Computed values

HgCd3S3Se (#160) was studied in PET-OMAD-S (machine-learned potential), where its shear modulus (Hill average) equals 15.88 GPa, its Young's modulus (Hill average) equals 43.61 GPa, its elastic constant C11 equals 84.64 GPa, its elastic constant C12 equals 46.77 GPa, its elastic constant C13 equals 41.40 GPa and its elastic constant C33 equals 88.97 GPa. YZrN2 (R-3m) was studied in MACE-MPA-0 (machine-learned potential), where its shear modulus (Hill average) equals 134.2 GPa, its Young's modulus (Hill average) equals 328.5 GPa, its elastic constant C11 equals 377.4 GPa, its elastic constant C12 equals 99.77 GPa, its elastic constant C13 equals 116.5 GPa and its elastic constant C33 equals 361.4 GPa.